DFT results

| Crystal | Symmetry | System | Method | Remark | Defect formation energy [eV] |
|---|---|---|---|---|---|
| TaZrC2 | P4/mmm | neutral Zr monovacancy (V_{Zr}), 32-atom cell, from the pure elements | LAK | doubtful: it includes the strain energy of another functional's geometry | 5.97 |
| ReMo3S6Se2 | Cm | neutral Mo monovacancy (V_{Mo}) (site 2 of 3), 24-atom cell, from the pure elements | PBE+D3(BJ) | doubtful: it relaxed to a cell whose proportions differ from the given one's by over 8% | 5.49 |